## Mg2Pt3Al (Cmmm), (010) slab, 6.2 Å thick film
PBEsol results
electron work function: 4.46 eV

## ordered ZrSnS1.5Se2.5 (P3m1), neutral tin on the selenium site (SnSe) (site 5 of 5), 36-atom supercell
r2SCAN results
remark: doubtful: the moment doesn't fit the electron count, so bands are partly filled on this k-mesh
net spin magnetic moment per cell: 2.125 μB
largest atomic spin magnetic moment: 0.720 μB

## Ti2TaWCo8Ni4 (Fmm2)
r2SCAN results
remark: doubtful
volume per atom: 11.5 Å^3/atom

## SnGe8C (Cm)
r2SCAN results
heat of formation: 0.25 eV/atom

## Nb4InTe4Se4 (F-43m), (001) surface, 16.5 Å film
r2SCAN results
theoretical E_gap: 0.00 eV

## ZrPdSb (Pnma), (001) slab, 15.8 Å thick film
HSE06 results
electron work function: 3.70 eV

## Nb2RuTe4 (C2/m)
r2SCAN results
unit-cell edge length a: 14.19 Å
cell parameter along the b axis: 3.778 Å
length of lattice vector c: 6.737 Å
calculated density: 8.176 g/cm3
mean NN distance: 2.696 Å
angle between the a and c axes of the conventional cell: 116.2 deg

## SrRh6As4 (P-6m2), substitutional silicon impurity at the arsenic site (SiAs) (9-fold site), 1/12 substitution
HSE06 results
electronic DOS in a window of about ±0.4 eV centered on the Fermi energy: 0.344 states/eV per atom

## Ba2AuGa3Al4 (P-4m2)
r2SCAN results
electronic DOS in a window of about ±0.4 eV centered on the Fermi energy: 0.339 states/eV per atom

## MnFe2Rh9 (P4/mmm), neutral vacancy on the rhodium sublattice (VRh) (site 1 of 4), 48-atom cell, chemical potentials of the pure elements
r2SCAN+rVV10 results
remark: not the ground state; doubtful: it includes the strain energy of another functional's geometry
formation energy: 2.15 eV

## PbZrF6, (110) film, about 9 Å thick, with Br for the outermost F
MGGAC results
VBM depth below vacuum: 7.80 eV

## Bi2OS2 (Cmc21), neutral vacancy on the bismuth sublattice (VBi) (4-fold site), 30-atom supercell
r2SCAN results
displacement d_max of the most displaced host atom: 1.498 Å